First-principles data

(N_O + H) near the a-SiO₂/a-InGaZnO₄ interface (model 2), 3.5 Å from interface 2 on the amorphous InGaZnO₄ side
functional: HSE06
remark: one site in one model; a metastable level; the glass itself may hold the carrier; the passivant doesn't stay bonded at the defect; includes a wider rearrangement of the stack; its depth differs with its charge; this method missed its lab check
Fermi level above the amorphous InGaZnO₄ VBM at which charge states +3 and +2 have equal formation energy: 1.88 eV

an O vacancy with added N near the interface of amorphous Al2O3 on amorphous InGaZnO4, 5.1 Å into the amorphous Al2O3 from interface 2
functional: r2SCAN
remark: one site in one model; one charge is only metastable; the defect moves or rebonds away from this site; a nearby site is lower; a lower state of another sort isn't counted; includes a wider rearrangement of the stack; an unsure charge correction; the same calculation in HSE06 missed its lab check
Fermi level above the amorphous InGaZnO₄ VBM at which charge states +4 and +3 have equal formation energy: 2.12 eV